Calculated properties

At the RPBE//r2SCAN+rVV10 level, the etch step *Ga + *OH + HBr(g) → *Ga-Br + H2O(g) (HBr turning OH into H2O) on OH/H-terminated GaN(10-10) (one OH per surface Ga, one H per surface N) (simulation box with 0.99 nm² in-plane area) (remark: not checked against measurements; a higher saddle may lie on the way; the saddle covers only a later part of the step; the saddle covers only part of the step) shows an activation energy of the reverse reaction starting from the adsorbed products of 0.77 eV. According to RPBE, oxygen vacancy near the SiO2/Si(001) interface (0.0 Å into the Si from interface 1, total charge 0, reaction: Si-Si + H2 → Si-H + H-Si) (remark: one path at one site in one model; the products have a lower arrangement; not checked against measurements) has an energy of the transition state relative to the final state of 1.45 eV. At the RPBE//r2SCAN+rVV10 level, the etch step *AlF2 + HF(g) → *AlF2-F + H (on 1 N) (HF splitting its H-F bond) on AlN(0001), with three F for every four top Al atoms (1.00 nm² cell) (remark: not checked against measurements; other bonds change too; the polar slab has an unscreened field; the product isn't quite the equation's) shows a backward activation energy E_a,b of 0.73 eV. At the HSE level, non-defect O atom near the interface of a-InGaZnO4 with an a-SiO2 overlayer (5.6 Å into the amorphous SiO2 from interface 1, total charge +1, reaction: O-H → H on another O, sought towards the channel's middle) (remark: one path at one site in one model; the products have a lower arrangement; not checked against measurements) shows an energy of the transition state relative to the final state of 0.62 eV and a reaction energy, ΔE of -0.24 eV. At the r²SCAN level, a regular O atom near the interface of amorphous Al2O3 on bixbyite In2O3(001) (3.1 Å into the amorphous Al2O3 from interface 2, total charge +1, reaction: O-H → H on another O, sought towards the channel's middle) (remark: one path at one site in one model; may include a change elsewhere in the stack; an end point may not be fully relaxed; the products have a lower arrangement; not checked against measurements) shows an energy of the transition state relative to the final state of 0.66 eV and a reaction energy, ΔE of -0.16 eV. According to HSE, a silicon dangling bond back-bonded to one oxygen and two germanium atoms near the interface of HfO2/SiO2 on Si0.75Ge0.25(001) biaxially strained to match silicon (0.4 Å into the Si0.75Ge0.25 from interface 4, the lower (001) face of Si0.75Ge0.25 against SiO2, total charge 0, reaction: Si-H → bare Si + H on a nearby anion) (remark: one path at one site in one model; the products have a lower arrangement; this method missed its lab check) has an energy of the transition state relative to the final state of 0.05 eV and a reaction energy, ΔE of 2.55 eV. At the r2SCAN+rVV10 level, the etch step *RhF + *F → RhF2(g) (the Rh is an adatom, and takes F from the terrace) on Rh(111) with 4.0 F/nm² on the terrace (periodic surface cell, 0.99 nm² in area) (remark: not checked against measurements; r2SCAN+rVV10's magnetism here may be an artefact; the saddle may be that of another motion) shows an activation energy of the reverse reaction, measured from the adsorbed products of 0.71 eV. According to HSE, vacant O site near the boundary between Al2O3 and Al0.25Ga0.75N(0001) (1.1 Å into the amorphous Al2O3 from interface 1, the Ga face, (0001), of Al0.25Ga0.75N against Al2O3, total charge +1, reaction: H in the O vacancy → the vacancy + H on a nearby anion) (remark: one path at one site in one model; the products have a lower arrangement; not checked against measurements) has an energy of the transition state relative to the final state of 0.04 eV and a reaction energy, ΔE of 2.26 eV. According to HISS, non-defect O atom near the interface of a-In2O3 with an a-HfO2 overlayer (6.5 Å into the amorphous In2O3 from interface 2, total charge +1, reaction: O-H → H on another O, sought towards the channel's middle) (remark: one path at one site in one model; may include a change elsewhere in the stack; not checked against measurements) has an energy of the transition state relative to the final state of 1.26 eV. At the HISS level, a Si dangling bond with mixed back-bonding (two C, one N) near nitrided-SiO2-covered 4H-SiC(11-20) (0.6 Å into the 4H-SiC from interface 1, total charge +1, reaction: among the atoms of Si-H, a step that forms C-H) (remark: one path at one site in one model; a more direct path may be much lower; the end differs between HSE06 and r2SCAN; the same calculation in HSE06 missed its lab check) shows an energy of the transition state relative to the final state of 0.22 eV. According to rev-vdW-DF2//r2SCAN+rVV10, the etch step (*C)2SiH2 + H(g) → (*C)SiH3 + *C• (H• breaking the Si-C back bond, from the Si side; once the site has reacted with 1 H2) on H-terminated 4H-SiC(0001) (one H per surface Si atom) (simulation box with 0.98 nm² in-plane area) (remark: r2SCAN+rVV10 missed its lab check on barriers; a lower path may exist; on the hexagonally stacked one of this polytype's two terraces; other bonds change too; semilocal DFT tends to lower or remove radicals' barriers) has a backward activation energy E_a,b of 0.35 eV. According to rev-vdW-DF2//r2SCAN+rVV10, the ligand transfer F* + Hacac → acac* + HF, which hands acac to a top Zr atom (originally bonded to 5 F and 3 O) on F-terminated m-ZrO2(-111) (18.0 F nm⁻²) (periodic surface cell, 1.33 nm² in area) (remark: r2SCAN+rVV10 missed its lab check on barriers; other bonds change too; the barrier may be largely the molecule's release from another site; the starting site has a lower form; the surface is metastable, as it has a lower form) has an activation energy of the reverse reaction, measured from the adsorbed products of 0.68 eV and an effective activation energy E_a,eff (largest uphill climb from any state to a later one, desorption included) of 1.10 eV. According to HSE, an O vacancy near the interface of amorphous HfO2 on amorphous Al2O3 (0.9 Å into the amorphous Al2O3 from interface 1, total charge 0, reaction: the O vacancy + H2 → 2 H on its cations) (remark: one path at one site in one model; the products have a lower arrangement; not checked against measurements) has an energy of the transition state relative to the final state of 1.27 eV and a reaction energy, ΔE of -1.03 eV. According to HSE06-D3(BJ)//r2SCAN+rVV10, the etch step (*O)3Ti(OH) + HCl(g) → (*O)3TiCl + H2O(g) (HCl replacing OH; Ti in place of the reacting Si atom) on α-cristobalite SiO2(101) with 4.9 single silanols per nm² (1.63 nm² cell) (remark: r2SCAN+rVV10 missed its lab check on barriers; a higher saddle may lie on the way; the saddle covers only a later part of the step; the saddle covers only part of the step) has an activation energy of the reverse reaction starting from the adsorbed products of 0.27 eV. According to HSE06-D3(BJ)//r2SCAN+rVV10, the reaction BH* → B* + H* (decomposition of an adsorbed fragment; the group's H moves to a surface Ge atom that is three or more bonds from its site) bridging neighbouring atoms of two dimers in one row (Ge and Ge) on otherwise adsorbate-free Si(001)-(2×1) capped by one monolayer of Ge (slab model with a 2.36 nm² lateral cell) (remark: r2SCAN+rVV10 missed its lab check on barriers; a lower path may exist; a spin crossing wasn't calculated; a state with two lone dangling bonds may have a lower, spin-polarized form; its electronic state is in doubt; the reference surface relaxed to a lower form; the surface rearranged as it relaxed) has a ΔE‡_rev of 1.41 eV. According to HSE, near-interface oxygen vacancy in a-HfO2/a-In3GaZn2O8 (0.0 Å into the amorphous HfO2 from interface 2, total charge +1, reaction: H in the O vacancy → the vacancy + H on a nearby anion) (remark: one path at one site in one model; the products have a lower arrangement; not checked against measurements) has an energy of the transition state relative to the final state of 0.18 eV. According to HSE, a regular O atom near the interface of amorphous Al2O3 on β-Ga2O3(-201) (5.4 Å into the amorphous Al2O3 from interface 2, total charge +1, reaction: O-H → H on another O, sought towards the channel's middle) (remark: one path at one site in one model; the products have a lower arrangement; not checked against measurements) has an energy of the transition state relative to the final state of 0.15 eV. According to rev-vdW-DF2//r2SCAN+rVV10, the reaction O-H* + Si2Cl6 → O-Si(SiCl3)Cl2* + HCl (first ligand exchange; SiCl3 = trichlorosilyl) on hydroxyl-terminated α-Al2O3(0001), 15.3 bridging OH per nm² (slab model with a 1.37 nm² lateral cell) (remark: r2SCAN+rVV10 missed its lab check on barriers; other bonds change too) has a reverse reaction barrier relative to the adsorbed product state of 1.33 eV. According to r2SCAN+rVV10, an N DB with two Si back bonds near the Si3N4/(001) Si interface (4.4 Å into the amorphous Si3N4 from interface 1, total charge 0, reaction: N• + H2 → N-H + H) (remark: one path at one site in one model; the products have a lower arrangement; not checked against measurements) has an energy of the transition state relative to the final state of 0.41 eV. At the HSE06-D3(BJ)//r2SCAN+rVV10 with a CCSD(T) cluster correction level, the etch step (*N)3Si(NH2) + HF(g) → (*N)2SiF(NH2) + *NH (HF breaking the Si-N back bond) on amorphous Si3N4 with 4.3 NH2 and 4.3 NH per nm² (at the Si that starts bonded to N at 1.72, N at 1.75, N at 1.77 and N at 1.77 Å, whose 1.77 Å bond breaks, 1.16 nm² cell) (remark: r2SCAN+rVV10 missed its lab check on barriers; a higher saddle may lie on the way; its edge-sharing tetrahedra may be unusually reactive; one patch of a glass that a learned potential made; one site of one small amorphous model; the saddle covers only a later part of the step; the saddle covers only part of the step; the surface is metastable, as it has a lower form) shows a backward activation energy E_a,b of 2.22 eV. According to RPBE//r2SCAN+rVV10, the etch step (*NH)(*O)SiF2 + HCl(g) → (*O)SiClF2···*NH2 (HCl adding across the Si-N back bond; once the site has reacted with 1 HF) on amorphous Si2N2O with NH2, OH and NH surface densities of 1.7, 3.4 and 3.4 nm⁻², respectively (site: Si, initial bonds (Å): F 1.58, F 1.60, O 1.62, N 1.68, cell area (nm²): 1.18) (remark: r2SCAN+rVV10 missed its lab check on barriers; a higher saddle may lie on the way; a lower path may exist; its edge-sharing tetrahedra may be unusually reactive; one patch of a glass that a learned potential made; one site of one small amorphous model; other bonds change too; the saddle covers only a later part of the step; the saddle covers only part of the step; the surface is metastable, as it has a lower form) has a backward activation energy E_a,b of 0.19 eV. According to r2SCAN+rVV10, a regular Hf-O bond near the interface of HfO2/nitrided SiO2 on Si(001) (1.1 Å into the amorphous SiO2 from interface 2, the first interface of SiO2 with HfO2, total charge 0, reaction: Hf-O + H2O → Hf-OH + H-O) (remark: one path at one site in one model; the end is hardly a minimum; not checked against measurements) has an energy of the transition state relative to the final state of 0.00 eV and a reaction energy, ΔE of 2.08 eV. At the rev-vdW-DF2//r2SCAN+rVV10 level, the reaction H2O(g) → OH* + H* (dissociative adsorption) at two neighbouring rebonded atoms at a step's foot (bare Si and bare Si) on clean Si(001)-(2×1) surface with rebonded SB step edges (slab model with a 4.73 nm² lateral cell) (remark: r2SCAN+rVV10 missed its lab check on barriers; a structure isn't fully relaxed; its electronic state is in doubt; the steps were kept buckled, though a level form with spins is lower in some methods) shows a ΔE‡_rev of 1.86 eV. At the HSE level, an As dangling bond (backed by two Ga and one Al) near the interface of Al2O3 on As-terminated GaAs(001) (1.0 Å into the GaAs from interface 2, the lower As-terminated (001) face of GaAs against Al2O3, total charge 0, reaction: As• + H2O → As-OH + H) (remark: one path at one site in one model; the released atom ends up bonded, not free; an end point may not be fully relaxed; the end is hardly a minimum; more than one step, with one saddle converged; the products have a lower arrangement; not checked against measurements) shows an energy of the transition state relative to the final state of 0.03 eV.